DFT results

crystal  system  theory  length of the shortest adsorbate-to-surface F-Ti bond [Å]  length of the shortest F-H···Cl H-bond, measured from the adsorbate H atom to the acceptor [Å]  largest change in fluorine-hydrogen bond length on adsorption [Å]
HF/chlorinated rutile-TiO$_2$(110) (Cl_t 2.6 nm⁻², Cl_br 2.6 nm⁻²)  non-dissociative adsorption, θ = 0.87 nm⁻²  r²SCAN+rVV10  2.09  1.74  0.097